Calculated properties

## a-In–Ga–Zn–O with cation ratio In:Ga:Zn = 2:1:3, O atom (bonded to 1 In and 2 Ga; 2.53 Å from the defect) at an O vacancy holding two H (charge 0; as two H on metals; the missing O was bonded to 3 In and 1 Zn; nearest metals In at 2.0 Å, In at 2.1 Å, Zn at 2.5 Å, In at 2.6 Å and Zn at 3.2 Å)
HSE06 on r2SCAN geometries results
remark: such values missed their lab check; a learned potential made the glass
¹⁷O C_Q: 6.39 MHz

## reaction Al(CH3CH(CH2)CH3)* + H* → Al* + CH3CH(CH3)CH3* on Al/Cu-terminated η2-CuAl(001) (axes b < c < a)
optB88-vdW//rev-vdW-DF2 results
remark: this method puts whole depositions too far uphill
reaction energy relative to isolated adsorbed species, without coadsorbate interactions: -0.17 eV

## a-InGaZnO4 (cooling rate 3 K/ps), O atom (bonded to 1 Ga and 2 Zn; 2.83 Å from the defect) at an O vacancy holding one H (charge -1; as H on metal; the missing O was bonded to 2 Ga and 2 Zn; nearest metals Ga at 1.6 Å, Zn at 1.7 Å, Zn at 2.0 Å, Ga at 2.5 Å and Zn at 3.4 Å)
LAK on r2SCAN geometries results
remark: such values missed their lab check; a learned potential made the glass; it may ionize in a larger cell; metals trap two of the electrons, and in HSE06 such forms are almost never as stable as charge +1
¹⁷O C_Q: 4.27 MHz

## a-In–Ga–Zn–O with cation ratio In:Ga:Zn = 1:3:2, Zn atom (bonded to 4 O; 2.87 Å from the defect) at interstitial H (charge +1; as a hydroxyl; nearest metals Ga at 2.4 Å, In at 2.6 Å, Ga at 2.7 Å, Zn at 2.9 Å and Ga at 3.2 Å)
r2SCAN meta-GGA results
remark: not checked against measurements; a learned potential made the glass; without the cell's charged background, about 0.2 eV higher per unit of positive charge; with the core hole its sign may differ
initial-state Zn 1s core-level binding energy shift relative to the Zn average in the defect-free film: -0.15 eV
ΔE_B(Zn 1s, initial state) with respect to the same site in the defect-free cell: 0.10 eV

## amorphous SiO2 with one OH group to six Si (modelled as Si36O75H6), reaction Si-O + H2S → Si-SH + H-O of one molecule with one Si-O bond, at one 1.61 Å bond picked for a low transition state, with the attacked Si bonded to 4 O, and the leaving O to 2 Si at an angle of 140° to the bond, with the molecule beside it, before it reacts
r2SCAN+rVV10 results
remark: the glass is a bond-switching model
atoms-in-molecules (AIM) charge on the Si undergoing attack: 3.27 e
QTAIM charge of the leaving O atom: -1.63 e
Bader charge q of the S from the incoming molecule: 0.05 e
Bader charge of the transferred hydrogen: 0.00 e

## low-cristobalite SiO2(101) with 4.9 NH2 per square nanometre, etch step (*O)3SiF + HF(g) → (*O)2SiF2 + *OH (HF breaking the Si-O back bond), 1.63 nm² cell
HSE06-D3(BJ)//r2SCAN+rVV10 results
remark: the surface is metastable, as it has a lower form
calculated electronic band gap of the thin slab prior to the step, with surface states included: 5.93 eV
slab valence band maximum (VBM) including surface states, relative to vacuum, before reaction: -6.62 eV
vacuum-referenced lowest unoccupied eigenvalue of the slab prior to the step: -0.69 eV
calculated band gap of the thin slab at the transition state, including surface states: 6.12 eV
calculated electronic gap of the thin slab model with surface-bound products, counting surface states: 5.99 eV

## gaseous InCl2(NSi2H6), name: dichloro(disilylamido)indium
binary-encounter-Bethe (BEB) theory on G0W0 levels//ωB97X-D3(BJ) results
remark: not checked against measurements
total ionisation cross section σ_ion for 12 eV electrons: 0.285 Å²
total ionisation cross section σ_ion for 15 eV electrons: 3.02 Å²
total ionisation cross section σ_ion for 20 eV electrons: 8.23 Å²
total ionisation cross section σ_ion for 30 eV electrons: 15.0 Å²
total ionisation cross section σ_ion for 50 eV electrons: 20.2 Å²
total ionisation cross section σ_ion for 70 eV electrons: 21.0 Å²

## unsaturated bond on a Ga atom bonded to three N atoms, close to the interface of Al2SiO5 on GaN(0001), 0.9 Å into the GaN from interface 1, the Ga face, (0001), of GaN against Al2SiO5, total charge 0, reaction: among the atoms of Ga• + H2, a step that breaks H-H and forms Ga-H
r2SCAN+rVV10 + transition-state theory with a kT/h prefactor results
remark: one path at one site in one model; a more direct path may be much lower; not checked against measurements
base-10 logarithm of the zero-point-corrected forward rate in s⁻¹ at 125 °C: 7.4
base-10 logarithm of the zero-point-corrected forward rate in s⁻¹ at 400 °C: 9.9

## MeCpPtMe3 + (CH3)2NNH2 thermal ALD process for Pt on Pt(111), doses: 10 Pa for 2 s then 100 Pa for 10 s, with 5 s purges
a mean-field microkinetic model on RPBE//rev-vdW-DF2 (worse than guessing on published processes) results
remark: this model missed its lab check; the model has no sink for the precursor's carbon, so any that stays limits growth; no growth of Pt; that may be false, as this functional puts deposition too far uphill
net Pt deposition per ALD cycle at 100 °C: 0.00 atoms/nm²
net Pt deposition per ALD cycle at 200 °C: 0.00 atoms/nm²
net Pt deposition per ALD cycle at 300 °C: 0.00 atoms/nm²
net Pt deposition per ALD cycle at 400 °C: 0.00 atoms/nm²

## nitrided SiO2 film on the Si(001) substrate, Si dangling bond (backed by three Si, a model of the Pb1 centre) with added F (charge 0; at the interface; nearest its centre are F at 0.8 Å, Si at 0.8 Å and Si at 2.7 Å) in a stack
PBEsol on HSE06 geometries results
remark: atoms' shifts narrowly missed their lab check; one small model of the interface
initial-state contribution to the defect-induced O 1s binding-energy shift of an atom 3.8 Å from the defect's center: 0.00 eV
initial-state contribution to the defect-induced Si 2p binding-energy shift of an atom 3.8 Å from the defect's center: 0.01 eV
initial-state contribution to the defect-induced O 1s binding-energy shift of an atom 3.9 Å from the defect's center: 0.03 eV
defect-induced O 1s BE shift without final-state effects (one atom 4.0 Å from the defect center, lower signed value of the 2 site types there): -0.08 eV
defect-induced O 1s BE shift without final-state effects (one atom 4.0 Å from the defect center, higher signed value of the 2 site types there): -0.01 eV
defect-induced Si 2p BE shift without final-state effects (one atom 4.1 Å from the defect center, lower signed value of the 2 site types there): -0.06 eV

## the reaction CH3N(CH3)CH2C(CH3)O* → CH3CCH2N(CH3)CH3* + O* on Al-terminated NiAl(100)
r2SCAN+rVV10//rev-vdW-DF2 results
remark: not checked against measurements
reaction energy relative to isolated adsorbed species, without coadsorbate interactions: -1.03 eV

## wurtzite gallium(III) nitride (space group P63mc), tin-vacancy pair (SnGa–VN), charge +1, spin 1/2, about C1 symmetry, nucleus: Ga with 4 N at 1.94 to 1.96 Å, 5.18 Å from the atom with the most spin
r2SCAN on HSE06 geometries results
remark: the isotropic part lacks core polarization; in a test radical the isotropic part was over 25% off the all-electron value
isotropic hyperfine parameter a(⁶⁹Ga): 54.5 MHz
⁶⁹Ga anisotropic hyperfine parameter b (A∥ = a + 2b): 3.58 MHz

## hydroxylated cubic bixbyite Y2O3(111) with 3.1 bridging OH groups per nm², reaction O-H* + YCp3 → O-Y(C5H5)2* + CpH (first ligand exchange), 1.94 nm² cell
ωB97M-V//r2SCAN+rVV10 results
remark: not checked against measurements
adsorption energy before reaction (negative if bound): -1.65 eV
E(separated products) − E(separated reactants): -0.75 eV
reaction energy from separated reactants to separated products, best site found: -0.81 eV
reaction energy from separated reactants to adsorbed products, before desorption: -1.26 eV
E_des of the gaseous product: 0.51 eV

## indium(III) phosphide (space group F-43m), Ni substituting for In at the In core of a 90° Shockley partial, Burgers vector 1/6⟨112⟩, line along ⟨110⟩, glide plane (111), core structure: glide set, with the double-period reconstruction, one defect per 16.7 Å of line
HSE06 on r2SCAN geometries results
remark: not checked against measurements; includes the potential of a charged line, which depends on the cell
core-site defect level (+2/0) above bulk E_v: 0.90 eV

## gas-phase dissociative ionization e⁻ + Nb(SiMe3)F4 → Nb(SiMe3)F3 + F⁺ + 2 e⁻
r2SCAN-D4//ωB97X-D3(BJ) results
remark: not checked against measurements
thermochemical threshold at 0 K: 23.07 eV

## diamond-cubic germanium (space group Fd-3m), cobalt substitutional (CoGe), at the measured lattice, charge 0, spin 1/2, about C3v symmetry, nucleus: Co with 4 Ge at 2.35 to 2.38 Å, part of the defect and with the most spin
r2SCAN on HSE06 geometries results
remark: not checked against measurements; may be spin-contaminated
⁵⁹Co nuclear quadrupole coupling constant: -33.7 MHz

## polar o-HfO2 with 6.25% of the cations replaced by Lu and 1.56% of the O sites left vacant as compensation, (001) film at 0% biaxial strain, one quasi-random Hf30Lu2O63 cell, uniform polarization reversal with oxygen crossing the cation planes, through Pbcm
DFT (PBEsol) results
remark: the same calculation in r2SCAN+rVV10 missed its lab check; real films switch at far lower fields
forward-switching intrinsic E_c, from the steepest gradient of the energy–polarization path: 19.2 MV/cm
backward-switching intrinsic E_c, from the steepest gradient of the energy–polarization path: 18.8 MV/cm

## free-standing (001) slab of polar orthorhombic (Pca21) Hf0.5Zr0.5O2 with 8 cation layers, polar axis c, Hf and Zr in alternate planes, 1×2 cell, with 1 × (O²⁻ added on the positive face and O²⁻ taken off on the negative face) per 53 Å² cell
PBEsol on r2SCAN+rVV10 geometries results
remark: not checked against measurements
E_vac(P+ face) − E_vac(P− face): -0.47 eV

## CH3 adsorbed on Si-terminated C54-TiSi2(111) precovered with 8.8 Br per nm², 1.36 nm² cell
rev-vdW-DF2 results
remark: this method missed its lab check on clean surfaces; the surface itself rearranges; the layer rearranges into a lower form than its reference; the search may have missed a lower arrangement of the layer; may include a further rebuilding of the surface; the layer is metastable
adsorption energy E_ads (negative = bound): -2.18 eV
adsorption energy penalty vs. the clean surface (positive = weaker binding): 0.00 eV

## Ga-doped wurtzite CdS (P6₃mc) with Ga on 1.39% of the Cd sites (2.8×10²⁰ cm⁻³), periodic array of neutral dopants, at the undoped r2SCAN+rVV10 lattice, no spin-orbit coupling
TASK on r2SCAN geometries results
remark: not checked against measurements
E_F − E_C (undoped host with the same number of electrons in jellium): 0.574 eV

## diniobium nitride (space group P-31m), vacancy-assisted zirconium migration, on Nb's site, paired with a vacancy of Nb, rich limits set by the pure elements or spontaneous vacancies, ignoring other compounds
RPBE on r2SCAN geometries results
remark: the same calculation in r2SCAN missed its lab check; diffusion in real samples may be far faster
E_a for diffusion, equilibrium c_v, Nb-rich: 5.63 eV
E_a for diffusion, equilibrium c_v, N-rich: 4.41 eV

## TiSi (space group Pnma), Ga migration by the interstitial mechanism, axes b < c < a
RPBE on r2SCAN geometries results
remark: not checked against measurements
migration barrier E_m (∥ [010]): 1.93 eV
migration barrier in all three dimensions: 2.02 eV
solution energy at the highest saddle point, relative to bulk Ga: 5.89 eV
E_int − E_min, with E_int for the true interstitial and E_min for the lowest-energy form, on a host site: 0.31 eV
E_m for the direct interstitial mechanism, solute never residing on a host site: 1.62 eV

## dissociation of adsorbed CH3CH(CH3)OH into adsorbed CH3CH(CH3)O and H on (CH3)3CN-precovered Mo(110) (2.9 (CH3)3CN per nm²), 1.75 nm² cell
rev-vdW-DF2 results
remark: this method missed its lab check on clean surfaces' barriers; any barrier to entering the layer is left out
transition-state level on the energy profile, with the gas-phase reactant as zero: -0.26 eV

## surface-hydroxylated anatase TiO2(001) (4.7 OH_t/nm²), surface O atom (bonded to H and Ti, and to Zr of the adsorbate; 0.3 Å above the adsorbate-free surface's top heavy atom) beside the adsorbed product of the step O-H* + ZrCl4 → O-ZrCl3* + HCl, coverage 0.78 per nm²
PBEsol ΔSCF on r2SCAN+rVV10 geometries results
remark: its lab check passed, but had no case like this; the real surface's full reconstruction is left out; the product may have lower forms
O 1s BE (vs. E_vac of the adsorbate-free surface, one-point calibration to experiment): 537.49 eV
ΔBE(O 1s) vs. the substrate peak: 1.80 eV